Computed values

crystal & space group & method & result \\
\hline
AuKH & No. 12 & DFT (r2SCAN) & K 3p PDOS per atom integrated over occupied states 6.0; barycentre of the filled part of the K 3p band referenced to the valence band edge E_v -13.83 eV; Au 5d PDOS per atom integrated over occupied states 9.8; barycentre of the filled part of the Au 5d band referenced to the valence band edge E_v -2.98 eV; H 1s PDOS per atom integrated over occupied states 1.4; barycentre of the filled part of the H 1s band referenced to the valence band edge E_v -3.06 eV \\
EuNaAs₂O₇ & No. 5 & DFT (r2SCAN) & Eu 5d PDOS per atom integrated over occupied states 1.1; barycentre of the filled part of the Eu 5d band referenced to the valence band edge E_v -3.14 eV; Eu 4f PDOS per atom integrated over occupied states 6.2; barycentre of the filled part of the Eu 4f band referenced to the valence band edge E_v -0.84 eV; As 4s PDOS per atom integrated over occupied states 0.5; barycentre of the filled part of the As 4s band referenced to the valence band edge E_v -8.65 eV \\
HgLuCsTe₃ & No. 63 & r2SCAN+rVV10 & Cs 5p PDOS per atom integrated over occupied states 6.0; barycentre of the filled part of the Cs 5p band referenced to the valence band edge E_v -8.86 eV; Lu 5d PDOS per atom integrated over occupied states 1.9; Lu 4f PDOS per atom integrated over occupied states 14; barycentre of the filled part of the Lu 4f band referenced to the valence band edge E_v -5.36 eV; Hg 5d PDOS per atom integrated over occupied states 9.9 \\
SbAs₂P & No. 99 & DFT (r2SCAN) & As 4p PDOS per atom integrated over occupied states 3.2; mean energy of the filled arsenic 4p states measured from the Fermi level -3.75 eV; P 3p PDOS per atom integrated over occupied states 3.5; mean energy of the filled phosphorus 3p states measured from the Fermi level -3.98 eV \\
TiHfC & No. 156 & DFT (r2SCAN) & Hf 5d PDOS per atom integrated over occupied states 2.9; mean energy of the filled hafnium 5d states measured from the Fermi level -2.35 eV; Ti 3d PDOS per atom integrated over occupied states 2.7; mean energy of the filled titanium 3d states measured from the Fermi level -1.91 eV; C 2p PDOS per atom integrated over occupied states 3.4; mean energy of the filled carbon 2p states measured from the Fermi level -3.44 eV \\
TaNb2W & F-43m & DFT (r2SCAN) & Ta 5d PDOS per atom integrated over occupied states 4.0; mean energy of the filled tantalum 5d states measured from the Fermi level -1.83 eV; Nb 4d PDOS per atom integrated over occupied states 4.3; mean energy of the filled niobium 4d states measured from the Fermi level -1.82 eV; W 5d PDOS per atom integrated over occupied states 4.9; mean energy of the filled tungsten 5d states measured from the Fermi level -1.90 eV \\
Ru₅MoV₆ & No. 65 & DFT (r2SCAN) & V 3d PDOS per atom integrated over occupied states 3.8; mean energy of the filled vanadium 3d states measured from the Fermi level -2.65 eV; Mo 4d PDOS per atom integrated over occupied states 5.4; mean energy of the filled molybdenum 4d states measured from the Fermi level -2.82 eV; Ru 4d PDOS per atom integrated over occupied states 7.3; mean energy of the filled ruthenium 4d states measured from the Fermi level -3.52 eV \\
Ho₄LiGe₄ & No. 62 & DFT (r2SCAN) & Ho 5d PDOS per atom integrated over occupied states 2.1; mean energy of the filled holmium 5d states measured from the Fermi level -2.46 eV; Ge 4s PDOS per atom integrated over occupied states 1.3; mean energy of the filled germanium 4s states measured from the Fermi level -8.63 eV; Ge 4p PDOS per atom integrated over occupied states 3.1; mean energy of the filled germanium 4p states measured from the Fermi level -2.46 eV \\